First-principles data

When chromium(III) arsenate (Cmmm, no. 65) is calculated with r2SCAN+U, the nearest neighbours (As–O) is 1.79 Å and the nearest neighbours (Cr–O) is 1.94 Å. When BaLa8Ir4 (C2/m, no. 12) is calculated with r2SCAN, the electrons per atom (filled shells, Ir 5d) is 8.0 and the band centre from the Fermi level (filled shells, Ir 5d) is -2.88 eV. When Ti2FeNiPt2Al2 (P-4m2, no. 115) is calculated with r2SCAN, the mean Bader charge (Ti) is 1.49 e, the mean Bader charge (Fe) is -0.55 e, the mean Bader charge (Ni) is -0.78 e, the mean Bader charge (Pt) is -2.63 e and the mean Bader charge (Al) is 1.80 e. We ran r2SCAN on Ba5Al5Pb (P-6m2) and found that its states at Fermi level with spin-orbit coupling is 0.36 per eV per atom.